{"compound": "amorphous phase of In-Ga-Zn-O with 2:1:1 cation stoichiometry", "system": "interstitial H (charge 0; as H on metal; nearest metals Ga at 1.9 Å, Zn at 2.6 Å, Ga at 2.7 Å, Ga at 2.8 Å and In at 2.9 Å)", "method": "LAK on r2SCAN geometries", "remark": "not checked against measurements; a learned potential made the glass; this form is never the stable one in HSE06", "second-moment width √M2 of the full In, Ga and H ESR hyperfine envelope [mT]": 22.8, "residual In, Ga and H hyperfine-induced ESR width without the dominant nucleus (SD of the full spectrum about its centre) [mT]": 11.1, "fractional spin participation ratio in a supercell of approximately 170 atoms": 0.026}